Simulation summary

Crystal & Space group & System & Functional & Remark & ΔE relative to the Cm ordered structure (33% unlike pairs) [meV atom⁻¹] \\
\hline
Sn4S5Se3 & Cm & Cm order with 46% unlike pairs & PET-OMAD-S (machine-learned potential) & doubtful: it includes the strain energy of another functional's geometry & -3.763 \\
Hf4Se5Te3 & Cm & Cm order with 50% unlike pairs & RPBE & doubtful: it includes the strain energy of another functional's geometry & -3.291 \\
ordered SnS1.5Se0.5 & Cm, no. 8 & Cm-type order, 38% pairs of dissimilar atoms & MACE-MPA-0 (machine-learned potential) & doubtful: it includes the strain energy of another functional's geometry & -4.601 \\
CdHgZn3Te5 & Cm & Cm order with 67% unlike pairs & Stillinger-Weber (force field) & - & -0.035 \\